Calculated properties

Na3AuO in Pm-3m, +3% biaxial strain in the (001) plane by WC => calculated smallest direct gap 0.955 eV
rock-salt lead(II) sulfide, uniaxially strained by +1% along [110] by PBEsol (remark: doubtful: the gap is so narrow that the bands may be crossed or inverted) => calculated smallest direct gap 0.129 eV [measured: unstrained PbS (rocksalt, Fm-3m): smallest direct gap 0.41 eV (300 K)]